Simulation summary

| compound | space group | case | functional | remark | conduction band minimum below the vacuum level [eV] | experiment |
|---|---|---|---|---|---|---|
| Al2NP(010) slab | Cm, monoclinic | thickness t = 3.5 Å | DFT-HSE06 | - | 2.88 | - |
| Pb3S2Te(010) slab | C2/c, monoclinic | thickness t = 13.0 Å | BLYP | - | 3.55 | - |
| magnesium cyanamide(11-20) slab | P63/mmc, hexagonal | thickness t = 6.5 Å | DFT-PBEsol | - | 2.24 | - |
| BiIn2Sb3Te9 | Cm, monoclinic | 2D form, N = 2 layers | r2SCAN+D3(BJ)-ATM | - | 4.81 | - |
| RbSnInCl6 | P312 | (11-20) surface, 14.1 Å film | HISS | - | 3.08 | - |
| Na4InBr5 | - | film with its surfaces parallel to the (100) planes, parent-cubic {310} orientation, thickness of about 14 Å, with replacement of the outermost sodium by silver | vdW-DF3-opt2 | - | 3.68 | - |
| AgP2VS6 | P2/c, monoclinic | 2D form, N = 2 layers | HSE06+D3(BJ) | not the ground state; doubtful | 5.17 | - |
| LiSrP(11-20) slab | P-6m2, hexagonal | thickness t = 10.6 Å | TASK | - | 0.86 | - |
| α-cristobalite SiO2 | P41212 | (001) surface, 12.3 Å film | SCAN+rVV10 | - | 4.10 | SiO2 (amorphous): electron affinity = 0.9 eV (300 K, approximate) |
| CuAlSSe | Cc | (010) surface, 15.3 Å film | DFT-HSE06 | - | 3.41 | - |
| HgGa2Po4(101) slab | I-42m, tetragonal | thickness t = 5.5 Å | DFT-r2SCAN | - | 3.82 | - |
| In3P2As(010) slab | Cc, monoclinic | thickness t = 6.3 Å | MVS | - | 4.47 | - |
| LaYO4(010) slab | Cm, monoclinic | thickness t = 7.9 Å | DFT-PBEsol | - | 1.17 | - |
| CdCl2-type cadmium(II) bromide | R-3m, rhombohedral | 2D form, N = 3 layers | r2SCAN+D3(BJ) | - | 3.96 | - |
| Ag2HgGeS2Se2(110) slab | Fmm2, orthorhombic | thickness t = 8.6 Å | DFT-r2SCAN | - | 5.04 | - |
| Cd2HgS2Te(100) slab | Imm2, orthorhombic | thickness t = 12.9 Å | optB86b-vdW | - | 4.60 | - |
| SnZnO2 | Pm | (010) surface, 11.9 Å film | DFT-PBEsol | - | 3.33 | - |
| Rb2Li2PbO4(010) slab | C2/m, monoclinic | thickness t = 6.9 Å | DFT-r2SCAN | - | 2.98 | - |
| C2S(001) slab | C2/c, monoclinic | thickness t = 8.9 Å | DFT-r2SCAN | - | 2.17 | - |
| Ga3PAs2(110) slab | C2221, orthorhombic | thickness t = 15.9 Å | DFT-HSE06 | - | 3.70 | - |
| Hf2N2Se | Immm | (100) surface, 3.6 Å film | DFT-HSE06 | - | 3.31 | - |
| LiAgC2(11-20) slab | P-6m2, hexagonal | thickness t = 9.4 Å | DFT (LDA) | - | 4.73 | - |
| MgCd2Sn2Se5 | R3m | (11-20) surface, 8.1 Å film | v2-sregTM | - | 4.13 | - |
| LaCN2F | Cmcm | (100) surface, 5.8 Å film | DFT-PBEsol | - | 1.95 | - |